Calculated properties

formula & symmetry & functional & shear modulus [GPa] & Young's modulus [GPa] \\
\hline
Ba5Ge3 & P4/ncc & r2SCAN & 15 & 37 \\